Calculated properties

Q: What does OFR2 give for LaLuZrGa2 [F222, orthorhombic] (remark: doubtful: it includes the strain energy of another functional's geometry)?
A: The ΔH_mix relative to LaLu2Ga2 (I4/mmm) and LaZr2Ga2 (I4/mmm) is 37.01 meV per atom.